When KNaTeS$_{2}$ [Cmc2$_{1}$] is calculated with r2SCAN+rVV10, the magnetic moment is 0.0 μ_B/atom.
We ran r2SCAN+U on Ni$_{2}$V$_{2}$O$_{7}$ [C2/m] and found that its I$_{IR}$ of the most intense line is 3652 km/mol per formula unit, its ΣI_IR/V (all modes) is 119.88 km/mol per Å³, its IR intensity ratio I$_{max}$/ΣI is 23 % and its frequency of the highest optical mode at q = 0 neglecting LO–TO splitting is 923 1/cm.
When MgGe(BO$_{3}$)$_{2}$ [R$\bar{3}$] is calculated with DFT-r2SCAN, the shear modulus μ is 107 GPa and the Young's modulus of elasticity is 266 GPa.
When CaPr2YZn2 [P4mm] is calculated with DFT-r2SCAN, the frequency of the highest optical mode at q = 0 neglecting LO–TO splitting is 157 1/cm, the frequency of the lowest-lying optical mode is 48 1/cm and the frequency of Ca vibrating in phase with its periodic images is 118 1/cm.
We ran DFT-r2SCAN on KB$_{3}$S$_{5}$ [C2] and found that its calculated density is 2.03 g/cm^3, its formation energy with respect to competing phases is 37 meV per atom and its atomization energy per atom is 4.51 eV/atom.
We ran DFT-PBEsol on La2Ga3AlN6 [P1] and found that its cell volume per atom is 14 Å³ per atom.
We ran r2SCAN, from the optical spectrum on BaMg$_{2}$Zn$_{4}$ [I4/mmm] and found that its ω$_{p}$,intra is 4.34 eV.
We ran r2SCAN+rVV10 on a (20$\bar{2}$1)-oriented surface of Mo$_{2}$Tc [P$\bar{3}$m1] and found that its specific surface energy is 3.4 J m-2.
We ran Boltzmann equation in PET-MAD, on a structure that the potential relaxed and DFT didn't on Cs3LiAg2Si3Te9 [P213] (temperature: 300) and found that its wave-like tunneling fraction of κ$_{L}$ at 300 K from the Boltzmann transport equation with a machine learning potential is 67.66 %, its 4ph share of the total scattering rate of heat-carrying phonons at 300 K (phonon BTE with an ML potential) is 13.6 %, its Λ at κ$_{cum}$/κ$_{L}$ = 0.5 (MLP-based phonon BTE, 300 K) is 9.0 nm, its lattice thermal conductivity along the a axis at 300 K from the Boltzmann transport equation with a machine learning interatomic potential is 0.16 W/m-K, its lattice contribution to the thermal conductivity along b at 300 K (Boltzmann transport, ML interatomic potential) is 0.16 W/m-K and its c-axis κ$_{lat}$ at 300 K from Boltzmann transport with a machine-learned force field is 0.16 W/m-K.
When Lu$_{3}$BiMo$_{2}$O$_{12}$ [P2/c] is calculated with r2SCAN+U, the magnetic moment is 0.0 μ_B/atom.
When CoNi$_{3}$H$_{6}$ [P1] is calculated with DFT-r2SCAN, the cell volume per atom is 6 Å³ per atom.
When GeSi$_{11}$C$_{12}$ [P$\bar{4}$m2] is calculated with DFT-HSE06, the calculated band gap in the presence of spin-orbit coupling is 2.14 eV.
When Th$_{4}$N$_{4}$S$_{3}$ [Amm2] is calculated with DFT-r2SCAN, the calculated density is 8.21 g/cm^3, the formation energy with respect to competing phases is 93 meV per atom and the atomization energy per atom is 6.76 eV/atom.
We ran r2SCAN+rVV10 on SnS$_{2}$ [Fd$\bar{3}$m] and found that its calculated density is 4.36 g/cm^3, its formation energy with respect to competing phases is -84 meV per atom and its atomization energy per atom is 3.73 eV/atom. Experiment gives SnS2 (P-3m1) a cohesive energy of 3.49 eV per atom (heats of formation). Experiment gives SnS2 (hexagonal, P-3m1) a density of 4.51 g/cm³.
We ran r2SCAN, without spin-orbit coupling, at 300 K on LiGaO2 [Cm] and found that its m*$_{DOS}$,e is 0.61 m_e and its m*$_{DOS}$,h is 2.29 m_e.
When MgAlF$_{5}$ [C2/c] is calculated with DFT-HSE06, the calculated E$_{g}$ (direct) is 9.38 eV.
When a (11$\bar{2}$6)-oriented surface of Ag$_{2}$PdO$_{3}$ [R3c] is calculated with DFT-r2SCAN (remark: perhaps lowered by a distortion), the specific surface energy is 0.8 J m-2.
We ran DFT-r2SCAN on PtAs2 [Pa-3] and found that its shear modulus μ is 99 GPa and its Young's modulus of elasticity is 245 GPa.
When AcAg$_{2}$Cd [Fm$\bar{3}$m] is calculated with DFT-r2SCAN, the formation energy from the elements is -0.2 eV/atom.
We ran DFT-r2SCAN on OsTc$_{7}$N$_{4}$ [P$\bar{3}$m1] and found that its bulk modulus B$_{0}$ is 372 GPa.
When CsGd$_{2}$AgS$_{4}$ [Cmcm] is calculated with r2SCAN+rVV10, the largest local moment is 6.96 Bohr magnetons, the spontaneous magnetization is 0.00 T and the energetic preference for ferromagnetism over the lowest-lying alternative ordering is -3 meV per magnetic atom.
When Ba$_{2}$CeCd$_{2}$As$_{4}$ [R$\bar{3}$m] (temperature: 300) is calculated with Boltzmann equation in PET-OMat, on a structure that the potential relaxed and DFT didn't, the direction-averaged lattice thermal conductivity at 300 K from the phonon BTE with a machine-learning interatomic potential is 2.62 W/m-K, the phonon thermal conductivity in the direction of highest conductivity at 300 K from Boltzmann transport calculations with an ML potential is 2.97 W/m-K, the min. principal κ$_{L}$ (300 K, BTE, MLIP) is 1.92 W/m-K, the κ$_{L}$ anisotropy (max/min) at 300 K from the phonon BTE with an ML potential is 1.54, the direction-averaged LTC in the isotopically pure limit at 300 K (MLP-based phonon BTE) is 2.63 W/m-K and the average phonon broadening relative to mode frequency at 300 K from the BTE with a machine-learning force field is 2.25 %.
When Al$_{2}$Ge$_{2}$O$_{7}$ [C2/c] is calculated with DFT-HSE06, the formation energy from the elements is -2.4 eV/atom.
When LiAg$_{2}$Sb [Pmmn] is calculated with DFT-r2SCAN, the magnetic moment is 0.0 μ_B/atom.